t-ZrO$_2$ (101) slab in vacuum (P42/nmc, 5 cation layers), indices referred to a 3.6 × 3.6 × 5.2 Å cell, 1 O adsorbed as peroxide per 45 Å² surface cell on each side by one-shot HSE06 on r²SCAN+rVV10 orbitals and geometries (remark: not checked against measurements) -> surface formation energy (mean of both faces, relative to the crystal and free O2 at 0 K) 1.2 J m-2, E − E$_{ref}$ (ref.: bulk monoclinic P21/c with isolated O$_2$ at 0 K) 432.1 meV per cation, bulk energy difference ΔE, parent phase minus monoclinic (P21/c) phase 96.6 meV per cation, reaction energy per O added to the bare film as a peroxide from O$_2$ (negative if favourable) 0.063 eV, ionisation energy minus that of the adsorbate-free film (taken from the bulk valence band edge, mean of both sides) 0.61 eV
clean molybdenum (110) surface, reaction MoCl5 → MoCl4* + Cl* at a full inhibitor layer of trimethoxy(propyl)silane (bound by Si(nPr)(OMe)3 → SiC5H13O2* + CH2O* + ½ H2; 2.0 per nm²), 1.54 nm² slab cell, gas phase at 10 Pa by transition-state theory on r²SCAN+rVV10 (remark: not checked against measurements; an upper limit; the inhibitors move aside, over an unknown barrier; with estimated vibrations) -> base-10 logarithm of the reactive sticking coefficient, 400 °C 0.0
wurtzite GaN, W$_\text{i}$ center, μ$_{tot}$(q = +5) = 1 μB, μ$_{tot}$(q = +4) = 0 μB by HSE06 (remark: an unsure charge correction; such values missed their lab check) -> photoluminescence linewidth at 0 K for recombination of a conduction-band electron with the defect in charge state +5 0.42 eV
the aqueous cleavage of the Ga-Sb bond of GaCl2(H2O)-SbH2 (a cluster model of GaSb) by OH⁻, 3 further explicit waters, etchant at 1 mol/L, hydrolysis by ωB97M-V/C-PCM//B3LYP-D4 (remark: this method missed its lab check; includes the metal's uptake of water; the metal may hold too few waters) -> G$_{rel}$ of the reactant complex (RC) at 25 °C, with the infinitely separated reactants set to zero -78.2 kJ/mol, free energy of activation for Ga–O bond formation with Ga–Sb bond cleavage and 2 hydrogen transfers at 25 °C, measured from the isolated reactants 91.1 kJ/mol, Gibbs free energy change from the separated reactants to the product complex at 25 °C -62.4 kJ/mol
SiH$_3$⁺ formation from gas-phase SiH$_3$Cl (e⁻ + SiH$_3$Cl → SiH$_3$⁺ + Cl + 2e⁻) by CCSD(T)//ωB97X-D3(BJ) (remark: not checked against measurements) -> thermochemical threshold at 0 K 12.70 eV
a free-standing (10-10) film of 6 cation layers cut from wurtzite (P63mc) ZnO, 2×1 cell, with 2 H2O taken up on each face per 34 Å² cell by one-shot HSE06 on r²SCAN+rVV10 orbitals and geometries (remark: not checked against measurements; sensitive to the arrangement of H; the k-mesh can miss a band edge) -> ionisation energy (mean of both faces) 6.88 eV, average electron affinity (EA) of the top and bottom surfaces 3.99 eV, theoretical band gap (counting any surface states) 2.9 eV
a-InGaZnO$_4$ (cooled at 270 K/ps) with interstitial H, E$_F$ = E$_{CBM}$, μ = ½E(H$_2$) by HSE06 (relaxed in HSE06) (remark: a learned potential made the glass; not checked against measurements; some of its traps are shallow in r2SCAN, and may ionise in a larger cell) -> standard deviation of the defect formation energy across sites (q = -1) 0.46 eV
the gas-phase reaction YCl2(OEt) → YCl2 + OEt by ωB97M-V//PBE0-D3(BJ) (remark: not checked against measurements) -> DH_298 (bond dissociation enthalpy) 490.2 kJ/mol, reaction Gibbs energy, Δ$_r$G, at T = 298 K and p = 1 bar 440 kJ/mol, reaction Gibbs energy, Δ$_r$G, at T = 500 K and p = 1 bar 404 kJ/mol, reaction Gibbs energy, Δ$_r$G, at T = 700 K and p = 1 bar 367 kJ/mol
m-phase ZrO$_2$ (P21/c), Sc dopant at 6.25% of cation sites, O vacancies at 1.56% (charge-compensating) and 3.12% (uncompensated) of O sites, zero stress, one Zr$_{30}$Sc$_2$O$_{61}$ special quasirandom structure (SQS) by r²SCAN+rVV10 (remark: not checked against measurements) -> shortest cell edge in the pseudocubic setting 5.137 angstrom, second-longest pseudocubic lattice parameter 5.203 angstrom, long-axis lattice parameter of the pseudocubic cell 5.297 angstrom
α-quartz SiO2 (P3221), C on O's site next to N on O's site, charge 0, spin 1/2, about C1 symmetry, nucleus: Si with 3 O at 1.62 to 1.64 Å and 1 C at 1.87 Å, 1.87 Å from the atom with the most spin by HSE06 (remark: the isotropic part lacks core polarization) -> Fermi-contact hyperfine coupling a for silicon-29 31.8 MHz, b(²⁹Si) (A∥ = a + 2b) -3.26 MHz
vulcanite CuTe (Pmmn, orthorhombic), structure optimized with r2SCAN, axes chosen so that c > b > a by r²SCAN+SOC (remark: without dispersion, so weakly bound layers or chains may lie too far apart; the lattice has imaginary phonons at 295 K in one or more functionals) -> Sharvin conductance per unit area through the (111) plane 0.587 ×10¹⁵ S/m²
gaseous BH2(OMe)⁺, doublet, cation of: methoxyborane by ωB97X-D3(BJ) -> distance between the central B atom and a coordinating H atom 1.232 angstrom, B–O separation 1.271 angstrom, θ(H–B–H) 112 deg, θ(H–B–O) 124 deg
dissociation of adsorbed CH$_2$N into adsorbed CH$_2$ and N on Ru(0001) by harmonic transition-state theory on r²SCAN+rVV10//rev-vdW-DF2 (remark: the same calculation in rev-vdW-DF2 missed its lab check on barriers) -> log₁₀ of the forward rate constant k$_f$ (s⁻¹) at 200 °C -1.3, log₁₀ of the forward rate constant k$_f$ (s⁻¹) at 300 °C 1.3, log₁₀ of the forward rate constant k$_f$ (s⁻¹) at 400 °C 3.2, log10 k$_b$ (s⁻¹ per site, unit coverages) at 300 °C -4.4
second transition state in the aqueous cleavage of the Si-Si bond of SiH(GeH3)2-SiH3 (a cluster model of SiGe) by OH⁻, 3 further explicit waters, etchant at 1 mol/L, associative path; at this point: Si-Si breaks by B3LYP-D4/C-PCM -> length of the Si–Si bond to the leaving group 3.001 angstrom, magnitude of the imaginary frequency ν‡ 117 cm⁻¹
coincidence interface of tetragonal MoSi2(110) with Ti-terminated TiN(111), periodic interface cell with 4:9 surface cells, 0.1° between the lattices, TiN strain 0.9% × 0.6% by r²SCAN+rVV10 (remark: not checked against measurements; an idealized interface) -> work of separation on the MoSi$_2$ side of the interface, with the MoSi$_2$ interfacial layer left behind 4.49 J m-2
amorphous In-Ga-Zn oxide (In:Ga:Zn = 2:2:1), O atom (bonded to 3 Ga; 2.74 Å from the defect) at interstitial H (charge +1; as a hydroxyl; nearest metals Ga at 2.5 Å, In at 2.7 Å, Ga at 2.8 Å, Zn at 2.8 Å and In at 2.9 Å) by r2SCAN (remark: not checked against measurements; a learned potential made the glass; without the cell's charged background, about 0.2 eV higher per unit of positive charge; with the core hole its sign may differ) -> O 1s binding energy shift in the initial-state approximation, relative to the O mean in the pristine film -0.21 eV, O 1s binding energy shift in the initial-state approximation, relative to the same atom without the defect 0.00 eV